Calculations on Mo$_{2}$Sr$_{5}$N$_{7}$ (space group No. 2) with HSE06 + SOC yield an equilibrium electron-hole pair density of the undoped crystal at 900 K of 1.5e+15 cm⁻³.

With DFT-r2SCAN, we obtain for MgNb2Se4 (space group C2/m) a net magnetization of 0.00 μ_B/atom.